First-principles data

According to BEEF-vdW on rescaled rev-vdW-DF2 geometries, N-terminated ε-TaN(10-11) with one Ta atom 3.7 Å below the surface replaced by Ru (remark: the same calculation in rev-vdW-DF2 missed its lab check on pure metals) has a substitution energy (Ru taken from solid Ru, Ta returned to solid Ta) of 4.05 eV.
According to r²SCAN+rVV10 on rescaled rev-vdW-DF2 geometries, a single hydrogen solute atom on a substitutional site 2.3 Å below the (111) surface of platinum (H off-centre in the vacancy, vacancy formation energy included) (remark: the same calculation in rev-vdW-DF2 missed its lab check on pure metals) has a substitution energy (H taken from gaseous ½ H2, Pt returned to solid Pt) of 0.19 eV and a segregation energy (from the like site 4.6 Å deep, negative if this site is favored) of -0.27 eV.
According to PBEsol on r²SCAN geometries, Y on Pd's site in amorphous Pd80Si20 (mean over sites) (remark: not checked against measurements; a learned potential made the glass) has a substitution energy (against bulk Y and bulk Pd) of -1.59 eV.
At the r²SCAN+rVV10 on rescaled rev-vdW-DF2 geometries level, substitutional Rh on one Al site 1.1 Å below the Al-terminated Al3Ta(110) surface (remark: the same calculation in rev-vdW-DF2 missed its lab check on pure metals) shows a substitution energy (Rh taken from solid Rh, Al returned to solid Al) of -0.06 eV and a segregation energy (from the like site 4.0 Å deep, negative if this site is favored) of -0.96 eV.
At the RPBE on rescaled rev-vdW-DF2 geometries level, one gallium atom replacing a host atom 1.7 Å beneath the (100) face of ferromagnetic nickel (remark: the same calculation in rev-vdW-DF2 missed its lab check on pure metals) shows a substitution energy (Ga taken from gaseous GaH3 minus 3/2 H2, Ni returned to ferromagnetic solid Ni) of -2.03 eV and a segregation energy (from the like site 5.2 Å deep, negative if this site is favored) of 0.07 eV.
At the rev-vdW-DF2 level, Pd in place of one Ni atom 0.7 Å below the Ni-terminated δ-Ni2Si(100) surface (axes b < a < c) (remark: this method missed its lab check on pure metals; the clean slab may be magnetic) shows a substitution energy (Pd taken from solid Pd, Ni returned to ferromagnetic solid Ni) of -0.20 eV.
At the r²SCAN+rVV10 on rescaled rev-vdW-DF2 geometries level, substitutional Pd on one Si site 4.1 Å below the Si-terminated NbSi2(10-12) surface (remark: the same calculation in rev-vdW-DF2 missed its lab check on pure metals) shows a substitution energy (Pd taken from solid Pd, Si returned to solid Si) of 1.56 eV.
According to BEEF-vdW on rescaled rev-vdW-DF2 geometries, substitutional Sc on one Si site 4.6 Å below the Si-terminated NiSi2(111) surface (remark: the same calculation in rev-vdW-DF2 missed its lab check on pure metals) has a substitution energy (Sc taken from solid Sc, Si returned to solid Si) of -0.59 eV.
At the BEEF-vdW on rescaled rev-vdW-DF2 geometries level, a single Ir-for-Mo substitution 1.2 Å deep in the Si-terminated (10-11) slab of hexagonal MoSi2 (remark: the same calculation in rev-vdW-DF2 missed its lab check on pure metals) shows a substitution energy (Ir taken from solid Ir, Mo returned to solid Mo) of -0.30 eV and a segregation energy (from the like site 4.6 Å deep, negative if this site is favored) of -0.93 eV.
At the r²SCAN+rVV10 on rescaled rev-vdW-DF2 geometries level, one hydrogen atom replacing silicon 4.2 Å into CsCl-type RuSi from the (110) facet terminated by ruthenium and silicon (H off-centre in the vacancy, vacancy formation energy included) (remark: the same calculation in rev-vdW-DF2 missed its lab check on pure metals) shows a substitution energy (H taken from gaseous ½ H2, Si returned to solid Si) of 1.82 eV.
At the PBEsol on r²SCAN geometries level, Ga-for-W substitution in amorphous Ru46W28N26 (mean of the per-site values) (remark: not checked against measurements; a learned potential made the glass; only 2 sites gave a value) shows a substitution energy (against bulk Ga and bulk W) of 0.88 eV.
According to BEEF-vdW on rescaled rev-vdW-DF2 geometries, the (10-11) face of ruthenium with one palladium atom incorporated substitutionally in its first atomic layer (remark: the same calculation in rev-vdW-DF2 missed its lab check on pure metals) has a substitution energy (Pd taken from solid Pd, Ru returned to solid Ru) of -0.48 eV and a segregation energy (from the like site 4.4 Å deep, negative if this site is favored) of -1.06 eV.
According to rev-vdW-DF2, the (110) face of molybdenum with one hydrogen atom incorporated substitutionally in its first atomic layer (H off-centre in the vacancy, vacancy formation energy included) (remark: this method missed its lab check on pure metals; metastable, as the impurity lies lower away from the site) has a substitution energy (H taken from gaseous ½ H2, Mo returned to solid Mo) of 0.84 eV and a segregation energy (from the like site 4.4 Å deep, negative if this site is favored) of -1.67 eV.
At the BEEF-vdW on rescaled rev-vdW-DF2 geometries level, the Ti5Si3(0001) slab with one Zr atom substituted at the Ti site 1.1 Å below its Si/Ti-terminated surface (remark: the same calculation in rev-vdW-DF2 missed its lab check on pure metals) shows a substitution energy (Zr taken from solid Zr, Ti returned to solid Ti) of 0.30 eV and a segregation energy (from the like site 3.8 Å deep, negative if this site is favored) of -0.41 eV.
At the BEEF-vdW on rescaled rev-vdW-DF2 geometries level, the Al3Ti(110) slab with one Nb atom substituted at the Ti site 4.0 Å below its Al-terminated surface (remark: the same calculation in rev-vdW-DF2 missed its lab check on pure metals) shows a substitution energy (Nb taken from solid Nb, Ti returned to solid Ti) of -0.11 eV.
According to RPBE on rescaled rev-vdW-DF2 geometries, Ge in place of one Ti atom 0.6 Å below the Si/Ti-terminated C54-TiSi2(131) surface (axes a < b < c, Ge relaxes off the site) (remark: the same calculation in rev-vdW-DF2 missed its lab check on pure metals) has a substitution energy (Ge taken from solid Ge, Ti returned to solid Ti) of 2.58 eV and a segregation energy (from the like site 4.6 Å deep, negative if this site is favored) of -1.26 eV.